Simulation summary

HSE06 gives the trigonal Cd2MgTe3 (11-20) surface in P3m1 (7.0 Å film) an EA of 3.43 eV.
PBE+D3 gives the monoclinic ordered Ge0.5Si0.5O2 (001) surface in P21 (21.1 Å film) an IP of 7.99 eV.
PBE predicts that a neutral In-on-Cu antisite (site 2 of 2) in Cu2InGaS4 in I-4 (32-atom cell) has a calculated energy gap between occupied and unoccupied states of 0.000 eV.
PBEsol predicts that Cl substituting for O in Si2N2O in Cmc21 (1 in 6) has a cell spin magnetic moment of 1 Bohr magnetons and a maximum spin magnetic moment on a single atom of 0.157 Bohr magnetons.
PBEsol predicts that rock-salt TiN has an electronic DOS in a window of about ±0.2 eV centered on the Fermi energy of 0.422 states/eV per atom and an average Fermi velocity of 7.067 10⁵ m/s.
In the lab, Ti (P63/mmc) shows a work function of 4.17 eV (photoelectric). PBEsol gives the hexagonal Ti (11-20) surface in P6/mmm (11.3 Å film) a work function φ of 4.50 eV.
HSE06@PBE predicts that the rhombohedral ordered Cs0.5Rb0.5H (11-20) surface in R-3m (6.6 Å film) has an EA of 0.91 eV.
Measurements on Bi (phase not stated) find a mean surface energy of 0.5 J/m² (513 K). r²SCAN predicts that the rhombohedral Bi (0001) surface in R-3m (7.8 Å film) has a surface energy of 0.16 J m-2.
r2SCAN+rVV10 gives the (10-10) surface of CoNi2Al3 in P-3m1 (17.5 Å film) a work function φ of 4.52 eV.
PBE gives a Ga-for-Cd substitution (GaCd) in greenockite (CdS) (1 in 18) (remark: doubtful: it includes the strain energy of another functional's geometry) a substitutional energy of 0.73 eV.
PBE+D3(BJ) predicts that a sheet of Bi3SbTe6 in Pm (1 layer) has an EA of 4.29 eV.
In experiments on the (001) surface of MgO (Fm-3m), the surface energy is 1.15 J/m² (rock-salt, (001) face). MACE-MPA-0 (machine-learned potential) gives the (001) surface of MgO in Fm-3m (6.3 Å film) a surface energy of 0.79 J m-2.